Calculated properties

Q: What does ωB97M-V//r²SCAN+rVV10 give for the reaction O-H* + Ru(tmm)(CO)3 → O-Ru(CO)3(tmm·H)* (Ru(tmm)(CO)3 = tricarbonyl(trimethylenemethane)ruthenium) at a full inhibitor layer of (dimethylamino)trimethylsilane (bound by SiMe3(NMe2) + H* → SiC3H9* + C2H7N; 2.5 per nm²) on amorphous HfO$_{2}$ surface with an OH density of 6.7 nm⁻² (simulation cell cross-section 1.19 nm²) (remark: not checked against measurements; one patch of a glass that a learned potential made)?
A: The reaction energy to the adsorbed products, relative to the separated reactants is 0.25 eV.